DFT results

CdS (space group P63mc), interstitial Cd
functional: r2SCAN+rVV10 with HSE06 band edges
remark: further charges may be stable
unpaired electrons (charge +2): 0.00
unpaired electrons (charge +1): 1
unpaired electrons (charge 0): 0.00